First-principles data

According to TM, Ga substituting for Si (site 4 of 5) in ordered Ge0.125Si0.875 [Pmma, No. 51] (substituted fraction x = 1/28) (remark: doubtful: it includes the strain energy of another functional's geometry) has a substitution energy E_sub of 0.67 eV. At the SOGGA level, ordered Cd0.8Hg0.2S0.8Se0.2(010) [Cm, No. 8] (6.2 Å thick film) (remark: doubtful: it includes the strain energy of another functional's geometry) shows a surface formation energy of 0.40 J/m^2. At the HSE06 level, wurtzite CdO(10-10) (12.6 Å thick film) shows an IP of 6.14 eV. At the PBEsol level, a (010) film of Ag3O4 (about 9 Å thick, with S for the outermost O) shows a mean nearest-neighbour distance of 2.066 Å, a distance between the outermost atomic planes of 8.687 Å and a nearest-neighbour distance from a substitution site to the rest of the slab of 2.281 Å. At the LDA level, neutral Te on the S site in SnGe2STe2 [P3m1, No. 156] (24-atom simulation cell) shows a theoretical width of the largest electronic gap close to E_F of 0.489 eV and a theoretical energy of the lowest unoccupied state relative to the highest occupied state of 0.489 eV. At the vdW-DF2 level, Sc2Pt11AuIn2 [I4/mmm, No. 139] shows an average DOS within approximately ±0.4 eV of the Fermi level of 0.643 states/eV per atom. According to PBEsol, the (001) surface of K2HgSnSe4 [I-42m] (10.4 Å film) has an IP of 5.28 eV. At the HISS level, SrCo2N2(100) [I4/mcm, No. 140] (6.0 Å thick film) shows an IP of 3.12 eV. At the r²SCAN level, substitutional Hf in face-centered cubic Ir (substituted fraction x = 1/27) shows an average DOS within approximately ±0.4 eV of the Fermi level of 0.856 states/eV per atom. According to HSE06, neutral S on the Se site (site 3 of 3) in CdZn5S3Se3 [Cm, No. 8] (vs. pure elements, 36 atoms/cell) has a defect formation energy of -0.15 eV. According to PBEsol, ordered CdS0.4Te0.6 [Imm2, No. 44] (remark: doubtful: the gap is so narrow that the bands may be inverted) has a m_h* (harmonic average over directions) of 0.398 m_0. According to PBEsol, BaSn2Te3 [P-1, No. 2] has a m_h* (harmonic average over directions) of 0.161 m_0. At the PBEsol level, Re substituting for Nb in Nb3Te [Pm-3n] (1 in 24) shows a substitution energy E_sub of 1.30 eV. As measured, CuInSe2 (I-42d) has a band gap of 1.0 eV (chalcopyrite, direct). At the HSE06 level, alpha-CuInSe2 shows a theoretical width of the largest electronic gap close to E_F of 0.773 eV and a theoretical energy of the lowest unoccupied state relative to the highest occupied state of 0.773 eV. At the HSE06 level, a neutral Al-site vacancy (4-fold site) in CaCu2Al2 [I4/mmm, No. 139] (vs. pure elements, 30 atoms/cell) (remark: doubtful: it includes the strain energy of another functional's geometry) shows a defect formation energy of 1.55 eV. At the MGGAC level, Mn substituting for In in delafossite CuInO2 (substituted fraction x = 1/7) shows a total spin magnetic moment of the cell of 4.002 Bohr magnetons and a maximum local spin moment of 4.040 Bohr magnetons. According to PBEsol, a neutral Pb vacancy (site 1 of 3) in Pb3Sn3Se2Te4 [Cm] (36-atom cell, from the pure elements) (remark: doubtful) has a defect formation energy of 1.05 eV. At the HSE06 level, Hg3SSe2 [Cmc21, No. 36] shows an average volume per atom of 28.4 Å3/atom. According to MACE-MPA-0 (machine-learned potential), Sc6Sn2N [Fm-3m, No. 225] has an E_f of -0.84 eV per atom. At the PBEsol level, PtNiO2(11-20) [R-3m, No. 166] (8.5 Å thick film) (remark: not the ground state) shows a work function φ of 4.85 eV. According to HISS, a 2D form of InSb3S2Te4 [P1, No. 1] (1L) has a theoretical direct gap E_g,dir of 1.499 eV and a m_h* (harmonic average over directions) of 0.405 m_0. According to optPBE-vdW, Sr3Au2Ge2(001) [C2/m, No. 12] (14.5 Å thick film) (remark: doubtful: it includes the strain energy of another functional's geometry) has a surface formation energy of 0.83 J/m^2. According to r²SCAN, InAlS2Se [Cmc21, No. 36] (remark: doubtful: it includes the strain energy of another functional's geometry) has an E_f of -0.97 eV per atom. According to r²SCAN, a neutral I-site vacancy in a sheet of BaPbI (24-atom simulation cell) (remark: doubtful) has a work function φ of 3.72 eV.